We ran DFT (PBEsol) on MgHf4N5 in I4/m, tetragonal (+0.75% uniaxial strain along [001]) and found that its D(E) averaged from about 0.2 eV below to about 0.2 eV above EF is 0.209 states/eV per atom, its strain energy Es is 1.048 meV atom⁻¹ and its longitudinal stress in uniaxial tension (+) or compression (−) is 4.089 GPa.
When Cs3Nb2S11 in C2/c, monoclinic is calculated with AM05 (remark: doubtful: it includes the strain energy of another functional's geometry), the formation energy from the elements is -0.85 eV/atom.
We ran hybrid DFT (HSE06) on Ca2AlTaO6 in Fm-3m, cubic and found that its average electron effective mass is 0.75 mₑ.
We ran DFT (PBEsol) on FeCo2Ge4 in C2/m, monoclinic and found that its shortest bond length from Ge to its first coordination sphere is 2.250 Å and its distance from germanium to the furthest atom in its first coordination sphere is 2.473 Å.
When CaMgSc8Cd2Zn4 in P2/m, monoclinic is calculated with DFT (r2SCAN), the mass density is 4.446 g/cc, the average nearest-neighbor distance is 2.930 Å, the unit-cell parameter a is 8.554 Å, the unit-cell edge length b is 4.905 Å, the unit cell dimension c is 8.614 Å and the angle β between the conventional lattice vectors a and c is 109.8 degrees.
We ran HSE06+D3(BJ) on Te2BiAsCl2 in Cm, monoclinic and found that its formation energy from the elements is -0.49 eV/atom.
We ran DFT (r2SCAN) on SnSe2 (tin(IV) selenide) in Pbcn, orthorhombic and found that its reflectance R at λ = 589 nm is 37.12 %, its n at 193 nm is 0.936 and its 193 nm extinction coefficient is 1.905. Experiment gives SnSe2 (P-3m1) a refractive index of 3.26 (at 589 nm, middle principal value).
We ran hybrid DFT (HSE06) on TiNi4Au in F-43m, cubic (remark: doubtful: it includes the strain energy of another functional's geometry) and found that its formation energy from the elements is -0.21 eV/atom.